Computed values

InGa3N4 in P-4m2 | PBEsol (remark: without LO-TO splitting) | top optical phonon: 665 cm⁻¹
delafossite YCuO2 in R-3m, +2% biaxial strain in the (11-20) plane | r2SCAN (remark: without LO-TO splitting) | top optical phonon: 647 cm⁻¹
tetragonal WRuAg₂ in I4̄m2, #119 | TASK | density of states within about 0.2 eV of the Fermi level: 0.562 states/eV per atom | mean Fermi velocity: 3.032 10⁵ m/s
K2PtS2 in Cmc21, at 2 GPa | GW (G0W0 from PBE) | computed band gap: 2.6 eV
orthorhombic Co₂Sn₃Pb in Fmm2, #42 | PET-OMat-S (machine-learned potential) | shear modulus (Hill average): 44.70 GPa | Young's modulus (Hill average): 114.1 GPa | highest zone-centre vibration of the computed cell: 198.3 cm⁻¹ | Poisson's ratio (Hill average): 0.277 | longitudinal speed of sound in a polycrystal: 3.845 km/s | transverse speed of sound in a polycrystal: 2.137 km/s
rhombohedral Ir₂Cu₂Pd in R3̄m, #166 | PBEsol+DMFT | largest lasting moment of a d shell in the paramagnet: 0.024 μB | largest instantaneous moment of a d shell: 0.607 μB | mass enhancement of the quasiparticles: 1.006
trigonal ordered AlP₀.₅Sb₀.₅ in P3m1, #156 | PET-OMat-S (machine-learned potential) | mean lattice thermal conductivity at 300 K: 25.81 W/(m K) | lattice thermal conductivity across the c axis at 300 K: 29.34 W/(m K) | lattice thermal conductivity along the c axis at 300 K: 18.74 W/(m K) | mean lattice thermal conductivity at 300 K with a single isotope of each element: 26.21 W/(m K)
tetragonal V₂Pd in P4/nmm, #129, at 2 GPa | HSE12s | computed band gap: 0.0 eV